According to r2SCAN, an N dangling bond (backed by three Ga) with added H near the interface of Al2SiO5 on GaN(0001) (1.2 Å into the GaN from interface 2, the N face, (000-1), of GaN against Al2SiO5) (remark: one site in one model; a lower structure may be missing; not checked against measurements) has a binding energy (positive if bound) relative to interstitial H 5.1 Å into the GaN (Fermi level at the VBM of GaN) of 2.40 eV, a binding energy (positive if bound) relative to interstitial H 5.1 Å into the GaN (Fermi level at mid-gap of GaN) of 3.53 eV and a binding energy (positive if bound) relative to interstitial H 5.1 Å into the GaN (Fermi level at the CBM of GaN) of 3.15 eV.